Simulation summary

Task: estimate the r²SCAN+D3(BJ) result for an ultrathin sheet of Bi2Te2S.
Answer: lattice parameter a 4.244 Å, nearest-neighbor distance averaged over all atoms 3.016 Å and thickness d from the bottommost to the topmost atom 7.047 Å

Task: estimate the PBEsol result for orthorhombic ordered ZnSe0.5Te0.5 (space group Pmn21, orthorhombic).
Answer: lattice parameter a 4.126 Å, lattice parameter b 7.142 Å, c 6.771 Å, density 5.615 g/cm³, nearest-neighbor distance averaged over all atoms 2.483 Å and mean nearest-neighbour (NN) distance of tellurium for a coordination number of 4 2.598 Å

Q: What does PBEsol give for trigonal CdZnSSe (space group P3m1, trigonal)?
A: The lattice parameter a is 4.047 Å, the c is 6.649 Å, the density is 5.085 g/cm³, the nearest-neighbor distance averaged over all atoms is 2.402 Å and the mean nearest-neighbour (NN) distance of zinc for a coordination number of 4 is 2.430 Å.

Q: What does PBEsol give for AgCuNiSn (space group Pm)?
A: The lattice parameter a is 4.976 Å, the lattice parameter b is 4.355 Å, the c is 5.466 Å, the density is 9.779 g/cm³, the nearest-neighbor distance averaged over all atoms is 2.648 Å and the interaxial angle β in the conventional cell is 90.92 degrees.